Computed values

Formula, Space group, Functional, Crystallographic density D_x [g cm⁻³], Energy relative to the most stable decomposition products [meV/atom], Cohesive energy per atom [eV per atom]
CsHBr₂, Pnma, r2SCAN+rVV10, 3.96, -10, 2.72